Calculated properties

[r²SCAN+rVV10] Pm-3m PdCu3(100) on I4/mcm Ba3SiO5(001): d_min (film–substrate) = 1.89 Å, dipole potential step across the interface = 3.71 eV
[r²SCAN+rVV10] cubic Ta(100)/orthorhombic Ba5Sb4(100): d_min (film–substrate) = 3.01 Å, dipole potential step across the interface = 0.23 eV
[r²SCAN+rVV10] rhombohedral PdCoO2(0001)/TiO2(101) (I4_1/amd): d_min (film–substrate) = 1.96 Å, dipole potential step across the interface = -0.80 eV
[r²SCAN+rVV10] cubic DyH2(111)/orthorhombic BaPdS2(110): d_min (film–substrate) = 1.67 Å, dipole potential step across the interface = 0.05 eV